r2SCAN+rVV10+SOC predicts that MgPb2ZnTe4 (space group R3m) has a formation energy of -0.43 eV per atom.
r2SCAN+D3(BJ)-ATM gives Mg5S3SeTe (space group R3m) a formation energy of -1.48 eV per atom.
r2SCAN gives L13 CuPt$_3$ a formation energy of -0.14 eV per atom.
r2SCAN predicts that MgCd3Pd6Si2 (space group R3m) has a formation energy of -0.53 eV per atom.
rSCAN predicts that Pt$_2$Ti$_2$GeC (space group R3m, no. 160) has a formation energy of -0.22 eV per atom.
MACE-MPA-0 (machine-learned potential) predicts that ZnBa$_2$O$_3$ (space group C2/c, no. 15) has a formation energy of -2.31 eV per atom.
HSE06 predicts that Hg$_8$S$_6$TeSe (space group Pm, no. 6) has a formation energy of -0.25 eV per atom.
PBEsol gives CdKCsS$_2$ (space group P3m1, no. 156) a formation energy of -0.80 eV per atom.
AM05 predicts that InCuSiTe$_4$ (space group I$\bar{4}$, no. 82) has a formation energy of -0.10 eV per atom.
PBEsol predicts that Ni$_2$Rh$_3$CoAl$_2$ (space group Fmmm, no. 69) has a formation energy of -0.42 eV per atom.
LDA gives TlLi$_2$SbO$_4$ (space group I$\bar{4}$2m, no. 121) (remark: doubtful: it includes the strain energy of another functional's geometry) a formation energy of -1.68 eV per atom.
PBEsol gives Ru$_3$MnSc$_2$Si$_4$ (space group C222, no. 21) (remark: doubtful: it relaxed to a cell whose proportions differ from the given one's by over 8%) a formation energy of -0.74 eV per atom.
r2SCAN gives CaSiO2S (space group P4mm) a formation energy of -2.44 eV per atom.
LAK gives GaAlK$_2$Se$_4$ (space group I$\bar{4}$, no. 82) a formation energy of -1.18 eV per atom.
HSE06 predicts that Au$_2$PtY (space group P4/mmm, no. 123) has a formation energy of -0.71 eV per atom.
PBEsol predicts that YRbTe$_2$ (space group R$\bar{3}$m, no. 166) has a formation energy of -1.39 eV per atom.